compound & space group & functional & Reuss bulk modulus at 300 K by a learned potential [GPa] & lab value \\
\hline
HfTa2B4 & Immm & a learned potential, Reuss's bound at 300 K, on a structure that the potential relaxed and DFT didn't & 275.9 & - \\
ThCr2Si2-type ScCo$_{2}$Si$_{2}$ & - & a learned potential, Reuss's bound at 300 K, on a structure that the potential relaxed and DFT didn't & 156.3 & - \\
α-B2O3 & P3121 & a learned potential, Reuss's bound at 300 K, on a structure that the potential relaxed and DFT didn't & 43.6 & B2O3 (amorphous): bulk modulus = 12.1 GPa (293 K) \\
CuGa$_{3}$P$_{2}$Se$_{2}$ & P$\bar{4}$m2, #115 & a learned potential, Reuss's bound at 300 K, on a structure that the potential relaxed and DFT didn't & 79.5 & - \\